Q: What does r²SCAN+rVV10 shifted to the HSE06 gap give for Rb3Ho3PaS8 [R-3m] (remark: 4f levels left out)?
A: The computed absorption edge offset above E_g is 0.22 eV, the direct-transition absorption onset at α = 10 × 10⁴ cm⁻¹ is 4.66 eV, the direct absorption coefficient at 589 nm is 1.4 per μm and the limiting efficiency of a 0.5-micrometre-thick solar cell based on the direct absorption spectrum is 14.4 %.

Task: estimate the r2SCAN meta-GGA result for triclinic KPbO2 [P-1].
Answer: distance to the convex hull 0.0 meV atom⁻¹, E_coh 3.71 eV/atom, crystal density 6.51 g/cm³ and E_form (SOC) -1.313 eV/atom